First-principles data

Crystal, Space group, Theory, "Electrons per atom (filled shells, Bi 6p)", "Band centre from the Fermi level (filled shells, Bi 6p) [eV]"
BiHfZr, Pnma, r2SCAN meta-GGA, 3.6, -3.57